| compound | space group | method | remark | energy of mixing ΔE_mix (reference states: LaCoGe and LaIrGe, both in space group P4/nmm) [meV per atom] |
|---|---|---|---|---|
| tetragonal Co3 Ge4 Ir1 La4 | I4̄2m | BEEF-vdW | doubtful: it includes the strain energy of another functional's geometry | -1.766 |